Calculated properties

Ta6Pd7 (space group R-3m, No. 166), with the lattice vectors of Ta6Ni7 by r2SCAN meta-GGA → elastic constant C33 728.5 GPa, elastic constant C44 101.8 GPa, Poisson's ratio (Hill average) 0.352, longitudinal speed of sound in a polycrystal 6.302 km/s, transverse speed of sound in a polycrystal 3.015 km/s, elastic Debye temperature 422.9 K
Nb2CoAl3 (space group R-3m, No. 166) by HSE06 hybrid DFT → elastic constant C33 318.1 GPa, elastic constant C44 112.8 GPa, Poisson's ratio (Hill average) 0.244, longitudinal speed of sound in a polycrystal 7.203 km/s, transverse speed of sound in a polycrystal 4.189 km/s, elastic Debye temperature 566.4 K
NbMoSnC (space group P-3m1) by DFT (PBEsol) → elastic constant C33 299.1 GPa, elastic constant C44 87.61 GPa, Poisson's ratio (Hill average) 0.315, longitudinal speed of sound in a polycrystal 5.765 km/s, transverse speed of sound in a polycrystal 2.996 km/s, elastic Debye temperature 404.9 K
ZrNbN (space group P4/nmm, No. 129) by HSE06 hybrid DFT → elastic constant C33 426.3 GPa, elastic constant C44 110.8 GPa, Poisson's ratio (Hill average) 0.276, longitudinal speed of sound in a polycrystal 6.995 km/s, transverse speed of sound in a polycrystal 3.893 km/s, elastic Debye temperature 531.8 K
Cd5MgSe4Te2 (space group P3m1, No. 156) by DFT (PBEsol) → elastic constant C33 73.63 GPa, elastic constant C44 12.43 GPa, Poisson's ratio (Hill average) 0.362, longitudinal speed of sound in a polycrystal 3.502 km/s, transverse speed of sound in a polycrystal 1.629 km/s, elastic Debye temperature 176.1 K
Ag2NiSn (space group P4/nmm) by r2SCAN meta-GGA → elastic constant C33 113.0 GPa, elastic constant C44 40.59 GPa, Poisson's ratio (Hill average) 0.381, longitudinal speed of sound in a polycrystal 3.814 km/s, transverse speed of sound in a polycrystal 1.672 km/s, elastic Debye temperature 220.3 K
Nb2Ir2GaBi (space group I-42d, No. 122), with the lattice vectors of Nb2Co2GaBi by r2SCAN meta-GGA → elastic constant C33 425.9 GPa, elastic constant C44 93.57 GPa, Poisson's ratio (Hill average) 0.378, longitudinal speed of sound in a polycrystal 5.634 km/s, transverse speed of sound in a polycrystal 2.492 km/s, elastic Debye temperature 326.1 K
CaCu3Si2 (space group P6/mmm, No. 191) by r2SCAN meta-GGA → elastic constant C33 248.7 GPa, elastic constant C44 54.82 GPa, Poisson's ratio (Hill average) 0.275, longitudinal speed of sound in a polycrystal 5.759 km/s, transverse speed of sound in a polycrystal 3.207 km/s, elastic Debye temperature 430.8 K
Au2TeBr6 (space group R-3) by r²SCAN+D3(BJ) → elastic constant C33 26.10 GPa, elastic constant C44 5.90 GPa, Poisson's ratio (Hill average) 0.385
Sc4RuPd2Zn (space group R-3m, No. 166) by HSE06 hybrid DFT → elastic constant C33 170.4 GPa, elastic constant C44 54.25 GPa, Poisson's ratio (Hill average) 0.301, longitudinal speed of sound in a polycrystal 5.226 km/s, transverse speed of sound in a polycrystal 2.786 km/s, elastic Debye temperature 355.4 K
HfMn2P2 (space group I4/mmm, No. 139) by HSE06 hybrid DFT → elastic constant C33 390.1 GPa, elastic constant C44 131.8 GPa, Poisson's ratio (Hill average) 0.274, longitudinal speed of sound in a polycrystal 6.604 km/s, transverse speed of sound in a polycrystal 3.687 km/s, elastic Debye temperature 523.7 K
KNa2Cl3 (space group P-3m1, No. 164) by DFT-LDA → elastic constant C33 44.88 GPa, elastic constant C44 22.71 GPa, Poisson's ratio (Hill average) 0.280, longitudinal speed of sound in a polycrystal 4.622 km/s, transverse speed of sound in a polycrystal 2.555 km/s, elastic Debye temperature 298.2 K